DFT (r2SCAN) predicts that ScRh4In3 [I4/mmm] has a volume of 16.4 Å³/atom.